DFT results

bare W(110), Mo(C6H6)2 adsorbed on a full inhibitor layer of butanethiol (bound by BuSH → C4H9* + S* + ½ H2; 2.7 per nm²), 1.48 nm² cell, gas at 10 Pa by transition-state theory on r2SCAN+rVV10 (remark: not checked against measurements; a structure isn't fully relaxed; with estimated vibrations) => log10 of the equilibrium fractional coverage by the intact molecule, ignoring reactions (250 °C) -5.7
HfSiO$_4$ (I4$_1$/amd), tantalum substituting for hafnium by HSE06 (remark: this method missed its lab check on levels) => emission width at 300 K (hole capture at charge 0) 0.71 eV
a single Ru adatom on Ru(0001) with Sb in a quarter of its top layer by PBEsol (remark: functionals disagree on its spin; the added element's arrangement is assumed) => distance to the nearest Ru atom (at its lowest site) 2.36 Å, height above the clean surface's outermost atom (at its lowest site) 1.32 Å, Bader charge (at its lowest site) -0.08 e, magnitude of its Hirshfeld spin moment (at its lowest site) 0.00 μB
elementary reaction Mo(acac)3(ads) → Mo(CH$_3$C(O)CC(CH$_3$)O)(acac)2(ads) + H(ads) on the Mo(110) surface, acac: acetylacetonate by rev-vdW-DF2 => C-H distance in the transition state (breaking bond) 1.50 Å, magnitude of the transition state's imaginary frequency (rigid slab) 1002 cm-1, net Bader charge on the adsorbate in the transition state -2.86 e, zero-point correction to the forward barrier -0.12 eV
aqueous reaction H2O + [Si(OH)3(OB(OH)3)]⁻ → [B(OH)4]⁻ + Si(OH)4, undissociated molecules at 1 mol/L in pure water, no explicit solvent by ωB97M-V/C-PCM//B3LYP-D4 (remark: checked against only a few measurements) => Gibbs energy of reaction at 25 °C 19.7 kJ/mol
CH$_3$ adsorbed on the α-cristobalite SiO$_2$ (101) surface (4.9 single silanols nm⁻²), coverage 0.61 per nm², intact by rev-vdW-DF2//r2SCAN+rVV10 (remark: the same calculation in r2SCAN+rVV10 missed its lab check) => adsorption energy (negative if bound) -0.22 eV
AlH$_3$Cl* + Rh(CO)$_2$* → RhH(CO)$_2$* + AlH$_2$Cl* on RhAl(110) (Al/Rh termination) by r2SCAN+rVV10//rev-vdW-DF2 (remark: this method puts whole depositions too far uphill) => reaction energy (each species adsorbed separately) -0.09 eV
decomposition of surface-bound CHNH to surface-bound CH and NH on silicon-terminated NbSi$_2$(10$\bar{1}$2) by r2SCAN+rVV10//rev-vdW-DF2 (remark: not checked against measurements; the surface itself rearranges) => reaction energy (each species adsorbed separately) -1.31 eV
the reaction SiH2N(CH3)2* → SiHN(CH3)2* + H* on Si-terminated NiSi2(111) by rev-vdW-DF2 (remark: this method missed its lab check) => activation barrier from the adsorbed reactant 0.63 eV
TiN (Fm-3m), interstitial F, most stable site, F next to 4 Ti and 4 N by r²SCAN => Bader charge of F -0.77 e, Bader volume of F 6.7 Å³
gas-phase reaction Ir(Me-amd)(C2H4)2 + NH3 → Ir(NH2)(C2H4)2 + HMe-amd, Me-amd: N,N'-dimethylacetamidinato by ωB97M(2)//PBE0-D3(BJ) (remark: not checked against measurements; the saddle lies below the separated products; the reactants first form a complex; the barrier from the reactants' complex may be much higher) => activation enthalpy at 298 K (one step, from separated reactants) -7.2 kJ/mol
C$_2$H$_5$ adspecies on the Si termination of tetragonal MoSi$_2$(112) by RPBE//rev-vdW-DF2 (remark: the same calculation in rev-vdW-DF2 missed its lab check) => formation energy (against CH4(g) and H2(g)) 0.76 eV
amorphous InGa$_3$Zn$_2$O$_8$ capped with amorphous HfO$_2$, O atom (bonded to 3 Ga at 1.89 to 2.21 Å and 1 In at 2.19 Å; 6.1 Å into the amorphous InGa3Zn2O8 from the interface) in a stack by r2SCAN ΔSCF on HSE06 geometries (remark: atoms' shifts narrowly missed their lab check; one small model of the interface) => core-level O 1s binding-energy shift (relative to the mean line inside the amorphous InGa3Zn2O8) 0.42 eV
gaseous IrO, name: iridium monoxide by ωB97M-V//ωB97X-D3(BJ) (remark: a ground state's spin is unsure) => change in the cation's energy on relaxing from the neutral's geometry 0.00 eV, change in the anion's energy on relaxing from the neutral's geometry 0.00 eV
cyclo[C(CHCH$_3$)CHCHCHCH]* + * → cyclo[C(CHCH$_2$)CHCHCHCH]* + H* over Rh(111) by RPBE//rev-vdW-DF2 (remark: not checked against measurements) => reaction energy (each species adsorbed separately) 0.04 eV
4H-SiC, pair made of the hydrogen interstitial and the oxygen interstitial, 4H polytype, charge +1, Cs symmetry, local vibrational mode: the 7th highest of 7, in a phonon gap by r²SCAN (remark: its lab check passed, but had no case like this) => harmonic wavenumber 658 cm-1, harmonic wavenumber (¹⁸O in place of ¹⁶O at the defect's O) 649 cm-1